Simulation summary

Formula, Space group, System, Functional, Result
Mg4Pd2Ag3, P-3m1, "Cd substituting for Mg (next to 7 Ag, 4 Mg and 3 Pd), 1 in 16", SCAN+rVV10, DOS near E_F (about ±0.4 eV) 0.331 states/eV per atom
AuNaC2(110) surface, P4/mmm, 5.3 Å thick film, LDA, VBM depth below vacuum 5.70 eV